First-principles data

Within BEEF-vdW on rev-vdW-DF2 geometries, an ordered monolayer of the alcohol C8H18O (R-OH → RO* + ½ H2, R = octyl) on Al(111) (clean surface) (packing density 3.63 molecules/nm², 1 per supercell) (remark: not checked against measurements) is found to have a bare-substrate work function of 4.29 eV.

Within r2SCAN+rVV10, adsorption system of MoCl5 on hydroxylated HfO2(001) (monoclinic phase), 7.6 bridging OH nm^-2 (undissociated, 0.95 molecules/nm²) (remark: not checked against measurements; at best metastable, as a reacted form is lower in r2SCAN+rVV10) is found to have an electronic adsorption energy ΔE_ads, exothermic negative of -2.14 eV.

Within ωB97M-V/SMD//B3LYP-D4, HF2⁻/NH4⁺ attack on the Si–O bond of Si(NH2)3–OSiH3 (SiON cluster model) in water (microsolvated by 3 additional H2O, c(preassociated etchant) = 1 mol/L, associative path) (remark: this method missed its lab check; the change with temperature is unreliable; probably overstates the barrier, as another protonated group would leave first) is found to have a largest free energy barrier at 80 °C measured from the reactants or any preceding on- or off-pathway minimum of 95.3 kJ/mol and a base-10 logarithm of the per-bond Eyring rate in s⁻¹ at 80 °C and a pre-associated etchant concentration of 1 mol L⁻¹ of -1.2.

Within r2SCAN meta-GGA, aluminum at the gallium position next to zinc at the gallium position in GaN (total spin moment of 1 μB in the 0 charge state and 0 μB in the -1 charge state) (remark: depends on the cell's size; such values missed their lab check) is found to have a 0 K emission peak width (FWHM) for capture of a CBM electron by the 0 charge state of 0.29 eV.

Within r2SCAN ΔSCF on r2SCAN+rVV10 geometries, a surface Zn atom (bonded to 4 O; 1.3 Å below the adsorbate-free surface's top heavy atom; Zn-O 1.93 to 2.02 Å) beside reacted SiH4 (split into SiH3 (on O) and H (on Zn)) on hydroxylated wurtzite ZnO(0001) (5.6 bridging OH/nm²) (coverage 0.92 × 10¹⁴ cm⁻²) (remark: its lab check passed, but had no case like this; the slab has an unscreened polarization field; the slab's own field lowers the top's lines by roughly 0.2 eV against the substrate's; its calibration, in a metal, may not carry over; other products may be lower) is found to have a Zn 2p3/2 core ionization energy (relative to the vacuum level of the surface with no adsorbate, calibrated using one experimental peak) of 1024.10 eV.

Tungsten at the indium position in ordered In0.25Al0.75P (space group P-43m, cubic) (ordered alloy) was studied in r2SCAN with HSE06 band edges (remark: spin-orbit coupling matters here, and is left out; less sure for a partly filled d or f shell; a charge may not be stable; the host's gap may be too narrow), where its transition level ε(2+/1+) measured from the VBM equals 0.14 eV and its transition level ε(2+/1+) measured down from the CBM equals 2.27 eV.

Within r2SCAN meta-GGA, an In atom (with a share of the trapped electrons; neighbours O at 2.15, 2.21 and 2.22 Å; nearest metal Ga at 2.69 Å; 3.52 Å from the defect) at interstitial H (charge -1; as a hydroxyl; nearest metals Ga at 2.6 Å, Ga at 2.6 Å, In at 2.6 Å, Ga at 2.6 Å and In at 2.7 Å) in amorphous phase of In-Ga-Zn-O with 3:2:1 cation stoichiometry (remark: such values missed their lab check, which had only other elements; a learned potential made the glass; it may ionize in a larger cell; metals trap two of the electrons, and in HSE06 such forms are almost never as stable as charge +1) is found to have a ¹¹⁵In C_Q of -203 MHz and a η (EFG) of 0.63.

Within harmonic transition-state theory on RPBE//rev-vdW-DF2, the reaction Ru(Me-amd)2(CO)2* → Ru(Me-amd)(CO)2* + Me-amd* on Ru(0001) precovered with 12.6 Si per nm² (1.59 nm² cell, Me-amd: N,N'-dimethylacetamidinate) (remark: the surface itself rearranges; an adsorbed state may be short-lived; the layer has a lower arrangement that the search missed; the search may have missed a lower arrangement of the layer; the path may rise further; only an estimate, as no saddle converged; may be too fast, as any rise to the separated fragments isn't counted; the reactant is unbound in this method, so this means little) is found to have a log10 of the forward rate coefficient in s⁻¹ at 200 °C of 12.4, a log10 of the forward rate coefficient in s⁻¹ at 300 °C of 12.4 and a log10 of the forward rate coefficient in s⁻¹ at 400 °C of 12.4.

the bimolecular oxidative-addition reaction between W(CO)5(g) and CH3OH(g) producing WH(CH3O)(CO)5(g) was studied in r2SCAN-D4//ωB97X-D3(BJ) (remark: the same calculation in ωB97M-V missed its lab check on transition metals' reaction enthalpies; the path may end in a higher isomer of the product), where its enthalpy of reaction at 298 K equals -19.1 kJ/mol.

Oxygen at the arsenic position next to the arsenic vacancy in GaAs (overall spin moment 0 μB when the defect charge is +2, 1 μB when it is +1, metastable arrangement when it is +2) was studied in HISS (remark: one charge is never the lowest (negative U); such barriers missed their lab check, and real ones can be far lower), where its Marcus barrier for electron capture in charge state +2 equals 0.15 eV and its nonradiative hole capture barrier in the Marcus approximation, charge state +1 before capture equals 0.03 eV.

Cd-doped SiGe (F-43m, 7.3×10²⁰ cm⁻³, 3.12% of Ge sites substituted) (ordered alloy, periodically repeated neutral dopants, lattice constants fixed at the undoped r2SCAN values, no SOC) was studied in r2SCAN meta-GGA (remark: the same calculation in HSE06 missed its lab check), where its calculated Eg(charged) − Eg(neutral) for the undoped host with as many holes in jellium equals 0.032 eV, its hole optical effective mass (undoped host, same hole concentration, jellium background) equals 0.349 m₀ and its unscreened free-carrier plasma energy of the dopant-free host under p-type jellium doping to the same carrier concentration equals 2.41 eV.

an adsorbed Sn 5-mer on O-modified W(110) (2×1 adlayer, θ = 1/2, threefold-coordinated sites) (energetically preferred flat adsorption geometry) was studied in r2SCAN+rVV10 (remark: the flat form isn't level), where its smallest Sn-Sn separation within the cluster equals 2.97 angstrom, its min. distance to a surface oxygen atom equals 2.14 angstrom, its qB(cluster) equals 1.10 e, its total Hirshfeld spin moment of the cluster equals 0.0 Bohr magnetons and its adhesion energy relative to the free cluster frozen in its supported geometry (positive = bound) equals 8.48 eV.